crystal & space group & system & method & remark & result \\
\hline
NbN (niobium mononitride) & P6̄m2 & Crᵢ diffusion & RPBE on r2SCAN geometries & not checked against measurements & migration barrier (in all three dimensions) 2.75 eV; solution energy at the highest saddle (against bulk Cr) 10.07 eV \\
α-aluminum oxide & - & nearest-neighbor C_Al–Zr_Al pair, charge -1, spin 1/2, about C1 symmetry, nucleus: Zr with 7 O at 1.91 to 2.82 Å and 1 C at 2.24 Å, part of the defect, 2.24 Å from the atom with the most spin & PBEsol on HSE06 geometries & this charge is never the stable one; the isotropic part is numerically unsure by about 3 MHz; the isotropic part lacks core polarization & isotropic ⁹¹Zr hyperfine coupling a -10.0 MHz \\
amorphous InGaZnO_x (In/Ga/Zn molar ratio 1/2/1) & - & H atom (no metal; nearest O at 2.44 and 2.65 Å; H at 0.748 Å) at an O vacancy with two H 2.4 and 2.7 Å away (charge +1; as H2; the missing O was bonded to 1 In, 1 Ga and 1 Zn; the metals nearest to the vacant site are Ga at 2.0 Å, Zn at 2.0 Å, In at 2.9 Å, Ga at 3.1 Å and Ga at 3.2 Å) & LAK on r2SCAN geometries & not checked against measurements; a learned potential made the glass; this form is never the stable one in HSE06 & isotropic ¹H hyperfine coupling 45.3 MHz; principal ¹H hyperfine value (smallest in size) 42.7 MHz; principal ¹H hyperfine value (middle in size) 44.5 MHz; principal ¹H hyperfine value (largest in size) 48.7 MHz \\
non-crystalline Ga-Zn oxide of metal composition Ga:Zn = 2:1 & - & O atom (bonded to 3 Ga and 1 Zn; to 2 Ga and 2 Zn without the defect; 2.72 Å from the defect) at an O vacancy holding one H (charge +1; as H on metal; the missing O was bonded to 2 Ga and 2 Zn; nearest metals Ga at 2.2 Å, Zn at 2.4 Å, Ga at 2.4 Å, Zn at 2.6 Å and Ga at 3.5 Å) & r2SCAN & such values missed their lab check; a learned potential made the glass & quadrupole coupling C_Q of ¹⁷O -3.35 MHz; field-gradient asymmetry η 0.43 \\
non-crystalline In-Ga oxide of metal composition In:Ga = 1:2 & - & Ga atom (bonded to 5 O; 2.49 Å from the defect) at interstitial H (charge +1; as a hydroxyl; nearest metals Ga at 2.5 Å, In at 2.6 Å, Ga at 2.6 Å, In at 2.7 Å and In at 2.9 Å) & r2SCAN & not checked against measurements; a learned potential made the glass; without the cell's charged background, about 0.2 eV higher per unit of positive charge; with the core hole its sign may differ & initial-state Ga 1s binding-energy shift (relative to its element's mean in the defect-free film) 0.20 eV; initial-state Ga 1s binding-energy shift (relative to the same atom without the defect) 0.36 eV \\
antipolar orthorhombic (Pbca) Hf0.75Zr0.25O2 with Ti on 6.25% of the cation sites & - & stress-free, one quasi-random Hf23Zr7Ti2O64 cell & r2SCAN+rVV10 & not checked against measurements & energy relative to the polar Pca21 phase -16.3 meV per formula unit \\
baddeleyite (zirconium dioxide) & - & nearest-neighbor Nb_Zr–Oᵢ pair, charge -1 & r2SCAN & such values missed their lab check & initial-state O 1s binding-energy shift from the perfect crystal (one atom 3.1 Å from the defect's centre) -0.11 eV; initial-state O 1s binding-energy shift from the perfect crystal (one atom 3.2 Å from the defect's centre, the lower in value of 2 sorts there) -0.24 eV; initial-state O 1s binding-energy shift from the perfect crystal (one atom 3.2 Å from the defect's centre, the higher in value of 2 sorts there) -0.18 eV; initial-state O 1s binding-energy shift from the perfect crystal (one atom 3.3 Å from the defect's centre, the lower in value of 2 sorts there) -0.31 eV; initial-state O 1s binding-energy shift from the perfect crystal (one atom 3.3 Å from the defect's centre, the higher in value of 2 sorts there) -0.22 eV; initial-state O 1s binding-energy shift from the perfect crystal (one atom 3.5 Å from the defect's centre, the lower in value of 2 sorts there) -0.30 eV \\
bare (0001) face of beta-Si₃N₄ & - & F atom (in F2S; bonded to S; F-S 1.57 Å) of reacted SF6 (split into F2S (on N) and 4 × F (on Si)), coverage 0.67 per nm² & PBEsol ΔSCF on r2SCAN+rVV10 geometries & not checked against measurements; the surface is metastable, as it has a lower form; other products may be lower & core-level F 1s binding-energy shift (relative to F bonded to S in gaseous SF6) -2.00 eV \\
a bilayer of HfSSe (S-Hf-Se from the bottom) midway between AbC AbC and AbC BcA stacking & - & sites lettered from the bottom, anions in capitals & HSE06-D3(BJ) on r2SCAN+rVV10 geometries & not checked against measurements; sensitive to the layer spacing, which this method didn't relax & energy relative to AbC AbC stacking 37.52 meV per unit cell \\
ZnO (zinc(II) oxide) & - & nearest-neighbor Ag_Zn–V_Zn pair, net spin 1 μB at charge -2 and 0 μB at charge -3 & HSE06 & the pair isn't bound at some charges; such barriers missed their lab check, and real ones can be far lower & classical capture barrier from the configuration-coordinate curves (electron capture at charge -2) 0.20 eV; Marcus capture barrier (electron capture at charge -2) 0.16 eV; Marcus capture barrier (hole capture at charge -3) 0.47 eV \\
CoF₂(110) facet & - & reaction Co* + 2 F* + Hhfac(g) → Co vacancy + CoF(hfac)(g) + HF(g) at a top Co atom (originally bonded to 5 F), 1.25 nm² cell & r2SCAN+rVV10 & this method missed its lab check on which materials etch & overall reaction energy per atom removed 3.62 eV \\
interstitial O atom in the vicinity of the a-HfO₂/a-InGaZnO₄ interface & - & 5.9 Å into the amorphous InGaZnO4 from interface 2, bonded to 1 In + 1 O + 1 Zn at charge 0, bonded to 1 Ga + 1 In + 1 Zn at charge -2, Fermi level at the VBM of amorphous InGaZnO4, against O2 molecules & r2SCAN & one site in one model; not checked against measurements & formation energy (charge 0) 0.81 eV \\
a 6-atom Mn cluster on hydroxylated monoclinic HfO2(-111), with 2.3 terminal OH and 2.3 bridging OH per nm² & - & lowest flat-lying form & r2SCAN+rVV10 & the flat form isn't level & shortest Mn-Mn distance within the cluster 2.62 Å; shortest distance to a surface O atom 2.05 Å; net Bader charge on the cluster 1.49 e; net Hirshfeld spin moment on the cluster 1.2 μB; adhesion energy against the free cluster frozen in this shape (positive if bound) 5.62 eV \\
splitting of adsorbed CF into adsorbed carbon and fluorine atoms on the ruthenium (0001) surface already carrying 5.9 iodine atoms per square nanometer & - & 1.02 nm² cell & rev-vdW-DF2 & this method missed its lab check on clean surfaces' barriers & activation barrier from the adsorbed reactant 1.10 eV; reverse activation barrier from the separately adsorbed products 1.25 eV; energy of the transition state less that on the clean surface, both relative to the gas 0.58 eV \\
amorphous Ga-Zn oxide (Ga:Zn = 1:2) & - & Zn atom (neighbours O at 1.92, 2.01 and 2.03 Å; nearest metal Zn at 2.80 Å; 1.88 Å from the defect) at an O vacancy with one H 2.9 Å away (charge 0; as H on metal; the missing O was bonded to 1 Ga and 3 Zn; the metals nearest to the vacant site are Zn at 1.7 Å, Zn at 1.9 Å, Ga at 3.4 Å, Zn at 3.4 Å and Ga at 3.6 Å) & HSE06 on r2SCAN geometries & not checked against measurements; a learned potential made the glass; the isotropic part lacks core polarization; this form is never the stable one in HSE06 & isotropic ⁶⁷Zn hyperfine coupling 304 MHz; principal ⁶⁷Zn hyperfine value (smallest in size) 295 MHz; principal ⁶⁷Zn hyperfine value (middle in size) 295 MHz; principal ⁶⁷Zn hyperfine value (largest in size) 321 MHz \\
4H-SiC & P63mc & As on Si's site next to Cl on C's site, 4H polytype, charge 0, Cs symmetry, atom: the defect's Cl, with 3 Si as neighbours & RPBE at r2SCAN's lattice & - & single-atom (Einstein) wavenumber (stiffest axis, with all other atoms held) 285 cm-1 \\